Simulation summary

1. hcp Ru (10-13)[1-210] symmetric tilt grain boundary containing Ag, 0.67 nm² per solute atom: r²SCAN (remark: not checked against measurements; the host has moments that may be an artifact) surface binding energy of the solute relative to a substitutional site in bulk Ru, negative for binding, at the most stable site on either fracture surface -2.39 eV